Calculated properties

With optB88-vdW//rev-vdW-DF2, we obtain for the reaction Cu(P(CH3)3)(acac)* → Cu(CH3C(O)CHC(CH2)O)(P(CH3)3)* + H* on Al-terminated θ-CuAl2(001) precovered with 21.9 Cu per nm² (1.83 nm² cell, acac: acetylacetonate) (remark: the same calculation in rev-vdW-DF2 missed its lab check on clean surfaces' barriers; the surface itself rearranges; counts from the reactant's rearranged layer; the top may be too high, as its layer is in a higher form than the reactant's; the layer is metastable; the clean surface was searched harder than the layer; it binds differently on the clean surface) a change in apparent activation energy relative to the clean surface, both measured from the gas phase of 0.33 eV.
With binary-encounter-Bethe (BEB) theory on G0W0 levels//ωB97X-D3(BJ), we obtain for gaseous Sr(C5Me5) (name: (pentamethylcyclopentadienyl)strontium) (remark: not checked against measurements) a total electron-impact ionization cross section at 8 eV of 2.91 Å², a total electron-impact ionization cross section at 10 eV of 5.09 Å², a total electron-impact ionization cross section at 12 eV of 6.92 Å², a total electron-impact ionization cross section at 15 eV of 10.4 Å², a total electron-impact ionization cross section at 20 eV of 17.3 Å² and a total electron-impact ionization cross section at 30 eV of 26.1 Å².
With r2SCAN+rVV10//rev-vdW-DF2, we obtain for Si2H6* → SiH3SiH2* + H*, Ni/Si-terminated NiSi(111), 1.9 Me-amd nm⁻² precoverage (1.54 nm² cell, Me-amd: N,N'-dimethylacetamidinate) (remark: the same calculation in rev-vdW-DF2 missed its lab check on clean surfaces' barriers; an adsorbed state may be short-lived; the layer rearranges into a higher form than its reference, and a lower one may exist; the search may have missed a lower arrangement of the layer; getting through the layer probably has a higher barrier) an activation energy from the adsorbed reactant of 0.07 eV.
Calculations on the surface reaction N2(ad) → 2 N(ad) on Ru(10-15) with coadsorbed NH (8.9 nm⁻²) (1.35 nm² cell) with rev-vdW-DF2 (remark: this method missed its lab check on clean surfaces' barriers; the layer rearranges into a higher form than its reference, and a lower one may exist; the barrier may be too high, as the path starts above the reactants' lowest state) yield an Ea,rev (from separately adsorbed products) of 1.09 eV.
With DLPNO-CCSD(T)/CBS//B3LYP-D4 plus ωB97M-V/SMD solvation with no outer waters, we obtain for the reaction of [Co(H2O)6]³⁺ with C3H4N2 in water to yield [Co(C3H4N2)(H2O)5]³⁺ and H2O (ligand, in any protonation state: imidazole) (remark: the same calculation in ωB97M-V/SMD missed its lab check; the method's mean absolute error on like measurements is 9.5 log units; a species may have a lower form) a common logarithm of the equilibrium binding constant at 25 °C of 12.1.
With RPBE//r2SCAN+rVV10, we obtain for the reaction F(g) → F(surface) on cubic TaN(100) + 20.8 F/nm² (adsorbed on the bare surface) (0.77 nm² cell) (remark: not checked against measurements; a rebuilt layer, which a real surface needn't reach; r2SCAN+rVV10's magnetism here may be an artefact; the slab may be too thin; the starting surface has a lower form) an average ΔE of reaction over the coverage range from zero to the present coverage of -5.17 eV.
With PBEsol on HSE06 geometries, we obtain for the germanium–nitrogen complex (Ge_{Y}–N_{O}) in cubic Y2O3 (space group Ia-3) (charge +1, spin 1/2, on the Y site with 6 O at a mean 2.28 Å, about C1 symmetry, nucleus: Y with 5 O at 2.18 to 2.34 Å and 1 N at 2.61 Å, 2.61 Å from the atom with the most spin) (remark: the isotropic part lacks core polarization) an A_iso(⁸⁹Y) of 0.00 MHz and an axial component b of the ⁸⁹Y hyperfine tensor (where A∥ = a + 2b) of -2.24 MHz.
Calculations on diffusion of the O interstitial or interstitialcy along the Σ17 (410)[001] symmetric tilt grain boundary in rock-salt TiN with RPBE (remark: not checked against measurements) yield a migration energy barrier in the [001] direction of 1.07 eV, a migration energy barrier in the [1-40] direction of 4.16 eV, a migration barrier along the easiest direction, referenced to bulk of 0.19 eV and a migration barrier in the easiest direction minus the bulk's, plus the segregation energy of -5.43 eV.
With LAK on r2SCAN geometries, we obtain for an O atom (bonded to 2 Ga and 1 Zn; 2.59 Å from the defect) at an O vacancy with one H 2.1 Å away (charge -1; as H on metal; the missing O was bonded to 3 Ga; the metals nearest to the vacant site are Ga at 1.5 Å, Ga at 1.7 Å, Ga at 2.5 Å, Ga at 3.5 Å and Zn at 3.5 Å) in amorphous Ga-Zn oxide (Ga:Zn = 5:1) (remark: such values missed their lab check; a learned potential made the glass; metals trap two of the electrons) a ¹⁷O NMR quadrupolar coupling parameter C_Q of 4.69 MHz.
Calculations on a surface Zn atom (bonded to 4 O; 1.2 Å below the adsorbate-free surface's top heavy atom) beside intact adsorbed pyridine on hydroxylated wurtzite ZnO(0001), with 5.6 bridging OH per nm² (coverage 0.92 per nm²) with r2SCAN ΔSCF on r2SCAN+rVV10 geometries (remark: the slab has an unscreened polarization field; the slab's own field lowers the top's lines by roughly 0.2 eV against the substrate's; a bond of the surface opens) yield a Zn 2p3/2 binding energy shift relative to the substrate peak of 0.39 eV and an initial-state Zn 2p3/2 chemical shift referenced to the substrate signal of 0.13 eV.
Calculations on the gas-phase ion-pair formation e⁻ + SnMe3(iPr) → SnMe2(iPr)⁺ + CH3⁻ + e⁻ with CCSD(T)//ωB97X-D3(BJ) (remark: not checked against measurements) yield a thermochemical threshold at 0 K of 9.20 eV.
With DFT (PBEsol), we obtain for atomic nitrogen adsorbed on the (111) surface of Rh (space group Fm-3m) (unreconstructed, with the B step (close-packed, with a triangular microfacet), on the vicinal (332) surface with terraces 12.3 Å wide, one N per 8.0 Å of step, with N at the step, in an fcc hollow, bonded to 2 Rh of the terrace and 1 Rh of the step's foot) a vertical position with respect to the bulk-terminated step edge (positive upward) of -0.97 angstrom, a lateral offset from the unrelaxed step edge toward the lower terrace of 2.39 angstrom and a closest N-Rh contact of 1.91 angstrom.
With r2SCAN with HSE06 band edges, we obtain for substitutional rhenium on the aluminum site in YAG (Y3Al5O12) (on the 16a site with 6 O neighbours at a mean 1.92 Å) (remark: spin-orbit coupling matters here, and is left out; less sure for a partly filled d or f shell; an unsure finite-size correction; the carriers may be the host's own; a charge may not be stable; the host's gap may be too narrow) a transition level (4+/3+) above Ev of 0.65 eV and a transition level (4+/3+) below Ec of 5.60 eV.
With r2SCAN-D4/SMD//B3LYP-D4, we obtain for the aqueous-phase reaction between H2O and Ti(OH)(OSiH3)3 forming SiH3(OH) and Ti(OH)2(OSiH3)2 (undissociated molecules at 1 mol/L in pure water, no explicit solvent) (remark: checked against only a few measurements) a ΔrG(25 °C) of 12.2 kJ/mol.
With DD-PBE0 on HSE06 geometries, we obtain for interstitial O next to interstitial O in hexagonal La2O3 (space group P-3m1) (charge -1, spin 1/2, about C1 symmetry, nucleus: O with 6 O at 2.41 to 2.65 Å and 6 La at 2.53 to 2.72 Å, part of the defect and with the most spin) (remark: this charge is never the stable one) a ¹⁷O isotropic hyperfine coupling constant of -38.4 MHz, an electron–nuclear dipolar coupling constant T for ¹⁷O (A∥ = A_iso + 2T) of -114 MHz, a ¹⁷O quadrupolar coupling constant CQ of -13.6 MHz and a net unpaired spin inside the atomic Voronoi polyhedron of 0.749 electrons.
With PW6B95-D3(BJ)//ωB97X-D3(BJ), we obtain for the reactant complex of the gas-phase ligand exchange AlH2(CH3) + BH3 → AlH3 + BH2CH3 (singlet) (remark: not checked against measurements) a 298 K enthalpy referenced to the isolated reactants of -180.3 kJ/mol.
With r2SCAN+rVV10//rev-vdW-DF2, we obtain for the reaction 1/2 [Al(N(CH3)2)3]2(g) + 1/2 [Cu(Me-amd)]2(g) → Cu(s) + Al(N(CH3)2)2(Me-amd)(g) + CH3NCH2(g) + 1/2 H2(g) (Me-amd: N,N'-dimethylacetamidinate) (remark: this method missed its lab check, putting depositions too far uphill) a ΔEel for the reaction of 0.57 eV, a ΔrG at 200 °C, pi = 1 bar for every gas of -0.98 eV, a ΔrG at 300 °C, pi = 1 bar for every gas of -1.26 eV and a ΔrG at 400 °C, pi = 1 bar for every gas of -1.54 eV.
With r2SCAN+rVV10, we obtain for the band of the Si-O stretch of OH bonded to Si (mixed with the bend of OH bonded to Si; motion of the slab's own bonds; 9 modes per cell) at the reacting site before the step O-H* + Hf(OMe)4 → O-Hf(OMe)3* + MeOH on low-cristobalite SiO2(101) (single-silanol coverage: 4.9 nm⁻²) (1.6 nm² cell) (remark: such values missed their lab check in r2SCAN+rVV10) a position of the band's lowest-lying mode in the harmonic approximation of 889 cm⁻¹, a harmonic frequency ω of the band's highest-frequency mode of 957 cm⁻¹, a harmonic vibrational frequency for an electric field normal to the surface of 931 cm⁻¹ and an infrared absorption wavenumber (harmonic approx., in-plane field) of 912 cm⁻¹.
With TASK on r2SCAN+rVV10 geometries, we obtain for a shorted capacitor of polar (Pca21) Hf0.5Zr0.5O2 (001) between RuAl(110) electrodes (8 cation planes thick, ordered alloy, CsCl-type RuAl strained to fit the film, abrupt single-domain model, polarization counted from cubic fluorite, with 1 O added for each outermost cation at its top interface, polarized away from the top interface) (remark: not checked against measurements; an electrode reconstructed) a shift in the top-electrode electron injection barrier, referenced to the stoichiometric interface of 0.10 eV.
With harmonic transition-state theory on RPBE//rev-vdW-DF2, we obtain for the reaction Al(CH3CH(CH2)CH3)3* → Al(CH3CH(CH2)CH3)2* + CH3CH(CH2)CH3* on Al/Ni-terminated NiAl(110) precovered with 1.8 CH3CH(CH2)CH3 per nm² (1.64 nm² cell) (remark: an adsorbed state may be short-lived; may be too fast, as any rise to the separated fragments isn't counted; the reactant is unbound in this method, so this means little) a log10 of the forward rate constant in s⁻¹ at 200 °C of 10.3, a log10 of the forward rate constant in s⁻¹ at 300 °C of 10.7 and a log10 of the forward rate constant in s⁻¹ at 400 °C of 10.9.
Calculations on interstitial B at the metastable form of the coincidence interface of C54 TiSi2(001) with N-terminated wurtzite AlN(000-1) (most stable interstitial site, one solute atom per 0.79 nm², matched at 4:9 surface cells, rotated by 0.1°, AlN strained by 2.5% and 1.9%, with a the shortest axis and c the longest) with r2SCAN meta-GGA (remark: not checked against measurements; an idealized interface, with no sites tried inside the AlN; the clean interface may be only metastable) yield a segregation energy, E_seg, with the solute at an interstitial site in bulk TiSi2 as reference (negative for attraction) of -1.11 eV.
Calculations on EtSH adsorbed on bare tetragonal W2N(001), of the β-Mo2N type (coverage 0.68 per nm², intact) with rev-vdW-DF2 (remark: the surface is metastable, as it has a lower form; at best metastable, as a reacted form is lower in r2SCAN+rVV10) yield a shortest S-W bond length between adsorbate and surface of 2.48 angstrom.
With transition-state theory on rev-vdW-DF2//r2SCAN+rVV10, we obtain for the reaction SiH4(g) → SiH3* + H* (dissociative adsorption) at two atoms of one trimer (bare As and bare As) on (111)B-oriented InAs with a clean 2×2 surface (1.92 nm² cell) (remark: r2SCAN+rVV10 missed its lab check on barriers) a log10(rate/s⁻¹) per free site from the gas at 1 Torr, 400 °C of -8.8, a log10(rate/s⁻¹) per free site from the gas at 1 Torr, 550 °C of -6.6, a log10(rate/s⁻¹) per free site from the gas at 1 Torr, 700 °C of -5.0, a log₁₀ of the first-order rate constant for reaction from the adsorbed state, in s⁻¹, at 400 °C of -1.7 and a log₁₀ of the first-order rate constant for reaction from the adsorbed state, in s⁻¹, at 550 °C of 0.8.
With LAK with a full core hole on r2SCAN geometries, we obtain for an O atom (neighbours Ga at 1.85 Å (which has 4 O), Zn at 1.91 Å (4 O), Zn at 1.93 Å (4 O)) in amorphous GaZnO_x (Ga/Zn = 1/5) (defect-free, quenched sample 2, 1 eV broadening, energy scale calibrated to ZnO's measured peak) (remark: such values missed their lab check; a learned potential made the glass) an O K-edge absorption onset at a cross section of 0.25 Mb of 532.21 eV, a centroid energy of the O K-edge absorption spectrum between 528 and 548 eV of 538.81 eV, an E_peak (O K-edge XAS, peak 1 of 4) of 533.9 eV, a hν at the 2nd of 4 O K-edge absorption maxima of 535.5 eV, an oxygen K-edge NEXAFS peak position (3rd peak out of 4) of 537.0 eV and a photon energy of the 4th of 4 absorption maxima at the oxygen K edge of 544.9 eV.
Calculations on the band of the Si-N stretch of NH2 bonded to Si (mixed with the motion of the slab's own bonds; one mode per cell) at the reacting site after the step N-HfCl3* + N2H4 → N-HfCl2(NHNH2)* + HCl (earlier: HfCl4 binds at N-H and loses Cl as HCl) on β-Si3N4(0001) with 6.0 NH2 and 6.0 NH per nm² (1.5 nm² cell) with r2SCAN+rVV10 (remark: not checked against measurements; the product may have lower forms) yield an IR intensity per cell with the field normal to the surface of 14 km/mol.
With DFT (PBEsol), we obtain for polar orthorhombic (Pca21) Hf0.5Zr0.5O2 with Li on 6.25% of the cation sites and compensating vacancies on 4.69% of the O sites (stress-free, one quasi-random Hf15Zr15Li2O61 cell, uniform polarization reversal through the tetragonal structure) (remark: not checked against measurements; the polar phase is strongly distorted) a ferroelectric switching barrier of 15.2 meV per formula unit, an energy offset of the reversed-polarization state from the starting state, without dopant migration of 9.9 meV per formula unit and a ½ΔP on switching, c-axis component of 38.9 μC cm⁻².
Calculations on the intermediate in the aqueous oxidation of the Si-Si bond of SiH2(NH2)-SiH3 (a cluster model of silicon-rich nitride) by peracetic acid (3 further explicit waters, etchant at 1 mol/L, multistep oxidation; at this point: adduct) with B3LYP-D4/C-PCM yield a Si–Si_LG distance (LG: leaving group) of 2.353 angstrom, a Si–O distance to the incoming group of 1.842 angstrom and a ∠(new ligand–central atom–leaving group) of 97 °.
Calculations on a Ga vacancy near the SiO2 interface on both polar faces of Al0.25Ga0.75N (5.8 Å into the Al0.25Ga0.75N from interface 1, the metal face, (0001), of Al0.25Ga0.75N against SiO2, at a site bonded to 4 N) with HSE06 hybrid DFT (remark: one site in one model; a metastable level; the defect moves or rebonds away from this site; not converged with the cell's size; a broken-symmetry spin state; this method missed its lab check; includes rebonding) yield an ε_vert(+2→+1) − E_VBM(Al0.25Ga0.75N) of 2.71 eV, a Franck-Condon shift in the final state of the +2 → +1 charge transition of 1.28 eV and an offset ΔQ of the potential energy minima in the configuration coordinate diagram, +2/+1 of 11.3 amu^½ Å.
With B2GP-PLYP-D3(BJ)//ωB97X-D3(BJ), we obtain for the gas-phase dissociation MnEt(CO)5 → Mn(CO)5 + C2H5 (remark: not checked against measurements) a bond dissociation energy at 0 K of 1.53 eV.
With harmonic transition-state theory on rev-vdW-DF2, we obtain for Al(CH3)Cl2* splitting into AlCl2* and CH3* on the (110) facet of D0₂₃-ZrAl3, Al-terminated (remark: this method missed its lab check on barriers) a log10 of the forward rate constant in s⁻¹ at 200 °C of 8.9, a log10 of the forward rate constant in s⁻¹ at 300 °C of 9.5, a log10 of the forward rate constant in s⁻¹ at 400 °C of 9.9, a 300 °C reverse rate constant per site at unit coverages, log10(k/s⁻¹) of 11.7 and a log10 γ at 300 °C, γ = reaction probability per gas-surface collision of 0.0.
Calculations on the 36 Ga atoms in amorphous InGaZnO_x (In/Ga/Zn molar ratio 1/2/1) (defect-free, quenched sample 5) with r2SCAN meta-GGA (remark: not checked against measurements; a learned potential made the glass) yield a standard deviation of the initial-state Ga 1s core-level shift across atoms of 0.29 eV, a minimum initial-state Ga 1s binding energy shift relative to the mean of -0.55 eV and a highest initial-state Ga 1s core-level shift (CLS) with respect to the atoms' mean binding energy of 0.80 eV.
Calculations on H2O2/NH3 oxidation of the Ge-Ge bond in GeH2(OH)-GeH3, a cluster model of germanium, in water (3 further explicit waters, etchant at 1 mol/L, its parts already together, one-step oxidation) with r2SCAN-D4/SMD//B3LYP-D4 (remark: this method missed its lab check) yield a reactant-complex free energy at 25 °C, referenced to the free reactants of 18.1 kJ/mol, a Gibbs free energy of activation from the separated reactants, 2 × Ge–O formed, Ge–Ge and O–O broken, H transferred, T = 25 °C of 66.1 kJ/mol and a ΔG of the product complex vs. separated reactants (25 °C) of -346.6 kJ/mol.